Calculated properties

## amorphous SiO2 with 4.1 OH per nm², carrying the product of Ru(chd)(CO)3 → Ru(chd)(CO)2* + CO, reaction Ru(chd)(CO)2* + H2 → Ru(chd)(CO)2(H2) (which leaves the surface), A = 1.45 nm² per cell
ωB97M-V//r2SCAN+rVV10 results
remark: not checked against measurements; a higher saddle may lie on the way; one patch of a glass that a learned potential made; the precursor's own reaction is doubtful; the slab has a lower form
surface reaction barrier starting from the adsorbed state: 0.21 eV
E_TS relative to the separated reactants: 0.18 eV
highest barrier measured from an on-path minimum: 0.25 eV